Simulation summary

tetragonal FeMn2CSn [P4/mmm], -1.5% uniaxial strain along [100]
functional: DFT (PBEsol)
N(E) within ~0.2 eV of E_F: 0.920 states/eV per atom
electron spin polarization in an energy window around E_F: -10.56 %
largest on-site spin moment: 1.374 μB

trigonal Sc5AlN6 [P31m]
functional: DFT (PBE)
density: 3.565 g/cm^3
average nearest-neighbor distance: 2.062 angstrom
a: 6.326 angstrom
cell length c: 4.512 angstrom
average distance from the Sc site to its 4 nearest neighbors: 2.159 angstrom